First-principles data

r²SCAN run on β-Si3N4 in No. 176, (B_Si + Va_N) complex, charge +2, on the N site with 3 Si at 1.73 Å (remark: such values missed their lab check) finished: initial-state N 1s binding-energy shift from the perfect crystal (one atom 3.9 Å from the defect's centre) = 1.85 eV
r²SCAN run on wurtzite AlN in P63mc, Sc on Al's site, charge 0 (remark: such values missed their lab check) finished: initial-state N 1s binding-energy shift from the perfect crystal (mean over 3 atoms 2.0 Å from the defect's centre) = -0.26 eV, initial-state N 1s binding-energy shift from the perfect crystal (one atom 2.1 Å from the defect's centre) = -0.11 eV, initial-state N 1s binding-energy shift from the perfect crystal (one atom 3.0 Å from the defect's centre) = 0.29 eV, initial-state N 1s binding-energy shift from the perfect crystal (mean over 2 atoms 3.6 Å from the defect's centre) = 0.08 eV
r²SCAN run on Si2N2O in Cmc21, O on N's site next to O on N's site, charge -2 (remark: such values missed their lab check) finished: initial-state N 1s binding-energy shift from the perfect crystal (one atom 3.4 Å from the defect's centre) = -1.78 eV, initial-state O 1s binding-energy shift from the perfect crystal (one atom 3.8 Å from the defect's centre) = -1.41 eV, initial-state O 1s binding-energy shift from the perfect crystal (one atom 3.9 Å from the defect's centre) = -0.97 eV, initial-state N 1s binding-energy shift from the perfect crystal (one atom 4.0 Å from the defect's centre) = -2.01 eV, initial-state N 1s binding-energy shift from the perfect crystal (one atom 4.1 Å from the defect's centre) = -1.35 eV
r²SCAN run on GaN, (P_N + Ga_i) complex, charge +1 (remark: such values missed their lab check) finished: initial-state N 1s binding-energy shift from the perfect crystal (one atom 2.5 Å from the defect's centre, the lower in value of 2 sorts there) = -0.10 eV, initial-state N 1s binding-energy shift from the perfect crystal (one atom 2.5 Å from the defect's centre, the higher in value of 2 sorts there) = 1.02 eV, initial-state N 1s binding-energy shift from the perfect crystal (one atom 2.9 Å from the defect's centre) = 0.09 eV, initial-state N 1s binding-energy shift from the perfect crystal (one atom 3.0 Å from the defect's centre) = 0.43 eV, initial-state N 1s binding-energy shift from the perfect crystal (one atom 3.2 Å from the defect's centre) = 0.53 eV, initial-state N 1s binding-energy shift from the perfect crystal (one atom 3.7 Å from the defect's centre) = 0.04 eV
r²SCAN run on c-BN, B_i, charge +1 (remark: such values missed their lab check) finished: initial-state N 1s binding-energy shift from the perfect crystal (mean over 2 atoms 1.4 Å from the defect's centre) = 0.95 eV, initial-state N 1s binding-energy shift from the perfect crystal (mean over 2 atoms 2.3 Å from the defect's centre) = 0.94 eV, initial-state N 1s binding-energy shift from the perfect crystal (mean over 2 atoms 2.4 Å from the defect's centre) = 0.69 eV